First-principles data

compound; case; theory; remark; result
low-cristobalite SiO2(101) carrying 4.9 single silanol (≡Si–OH) sites per nm²; "etch step (*O)2Si(OH)2 + H2O(g) + NH3(g) → (*O)Si(OH)3 + *OH + NH3(g) (H2O breaking the Si-O back bond, with NH3 as the proton's relay; once the site has reacted with 1 H2O), A_cell = 1.63 nm²"; HSE06-D3(BJ)//r2SCAN+rVV10; -; "calculated electronic band gap of the thin slab prior to the step, with surface states included 7.73 eV; highest occupied level of the slab relative to the vacuum level before reaction -9.36 eV; position of the slab's lowest empty level prior to reaction, with the vacuum level set to zero -1.63 eV; calculated HOMO–LUMO gap of the thin slab after the step (including surface states, any gaseous product removed) 7.16 eV; E_HOMO of the reacted slab (E_vac = 0, any gas product removed) -8.62 eV; E_LUMO of the reacted slab (E_vac = 0, any gas product removed) -1.46 eV"
Si(110) with a monolayer of H (one on each outermost Si atom); etch step (*Si)(*SiH)2SiH + H2O(g) → (*Si)(*SiH)2Si(OH) + H2(g) (H2O replacing H), A_cell = 1.25 nm²; HSE06-D3(BJ)//r2SCAN+rVV10; its k-points omit Γ, so the gap may be too wide; "calculated electronic band gap of the thin slab prior to the step, with surface states included 2.51 eV; highest occupied level of the slab relative to the vacuum level before reaction -5.54 eV; position of the slab's lowest empty level prior to reaction, with the vacuum level set to zero -3.03 eV; calculated thin-slab energy gap at the reaction saddle point, taking surface states into account 2.47 eV; calculated HOMO–LUMO gap of the thin slab after the step (including surface states, any gaseous product removed) 2.51 eV; E_HOMO of the reacted slab (E_vac = 0, any gas product removed) -5.63 eV"
β-Si3N4(0001) surface with 6.0 NH2 groups and 6.0 NH groups per nm²; "etch step (*N)2(*NH)Sn(NH2) + HCl(g) → (*N)2(*NH)SnCl + NH3(g) (HCl replacing NH2; Sn in place of the reacting Si atom), A_cell = 1.50 nm²"; HSE06-D3(BJ)//r2SCAN+rVV10; -; "calculated electronic band gap of the thin slab prior to the step, with surface states included 4.05 eV; highest occupied level of the slab relative to the vacuum level before reaction -4.85 eV; position of the slab's lowest empty level prior to reaction, with the vacuum level set to zero -0.80 eV; calculated HOMO–LUMO gap of the thin slab after the step (including surface states, any gaseous product removed) 4.11 eV; E_HOMO of the reacted slab (E_vac = 0, any gas product removed) -5.20 eV; E_LUMO of the reacted slab (E_vac = 0, any gas product removed) -1.09 eV"